Task: estimate the optB88-vdW//rev-vdW-DF2 result for HCOOH* dissociation to HCOO* and H* on the PhEt-covered Mo(321) surface (1.2 PhEt/nm²) (1.67 nm² cell, PhEt: ethylbenzene) (remark: the same calculation in rev-vdW-DF2 missed its lab check on clean surfaces' barriers; any barrier to entering the layer is left out).
Answer: saddle-point energy with respect to the gaseous reactant -1.37 eV